With hybrid DFT (HSE06), we obtain for cubic WGe [P2_13, #198] (under uniaxial strain of -4.5% in the [111] direction) a calculated bandgap energy of 0.0 eV.

Calculations on tetragonal CdHgZn2Te4 [P-42m, #111] with hybrid DFT (HSE06) yield a calculated bandgap energy of 1.2 eV.

Calculations on Na2Al2S3Te [C2] with TASK yield a calculated bandgap energy of 5.0 eV.

Calculations on tetragonal Zn4SSe3 [I-42m, #121] (under uniaxial strain of -1% in the [001] direction) with hybrid DFT (HSE06) yield a calculated bandgap energy of 2.6 eV.

With DFT (LDA), we obtain for tetragonal Zr2Ge2TeSe [P4mm, #99] a calculated bandgap energy of 0.0 eV.

With hybrid DFT (HSE06), we obtain for trigonal B2NP [P3m1, #156] (ε_biax = +1.5% in the (11-20) plane) a calculated bandgap energy of 1.2 eV.

Calculations on rhombohedral BaRh2Sn [R-3m, #166] (under uniaxial strain of +0.75% in the [0001] direction) with hybrid DFT (HSE06) yield a calculated bandgap energy of 0.0 eV.

Calculations on monoclinic Rb2Na4Ag2SO3 [Pm, #6] with hybrid DFT (HSE06) yield a calculated bandgap energy of 2.7 eV.

Calculations on tetragonal WO3 [P4/ncc, #130] with DFT (LDA) yield a calculated bandgap energy of 1.1 eV. Experimentally, WO3 (P21/c) has a band gap of 2.7 eV (n-type).

Calculations on ZrIrLiAl [F-43m] (on the lattice of ZrIrCuAl) with HSE12s yield a calculated bandgap energy of 0.0 eV.

Calculations on tetragonal MgHgZn2Te4 [P-4m2, #115] (at the lattice parameters of CdHgZn2Te4) with M11-L yield a calculated bandgap energy of 1.9 eV.

Calculations on rhombohedral Ca2HgZnTe4 [R3m, #160] with hybrid DFT (HSE06) yield a calculated bandgap energy of 1.3 eV.